Calculated properties

Crystal  Symmetry  Case  Method  Remark  Result
RuCo3Si8  C2/m  at 1.5 GPa  AM05  -  electronic density of states near the Fermi level (within about 0.4 eV) 0.399 states/eV per atom
Ge$_3$CO$_8$  Cmmm, #65  -  r2SCAN  doubtful: it includes the strain energy of another functional's geometry  enthalpy of formation -1.08 eV per atom
B4P3N  P-43m  -  r2SCAN  -  wavenumber of the lowest-lying optical phonon at the Brillouin zone centre (negative if imaginary) 347.2 cm-1
PdAuSn$_8$  C222, #21  biaxially strained by +1% in the (001) plane  PBEsol  -  volume per atom 24.4 Å^3/atom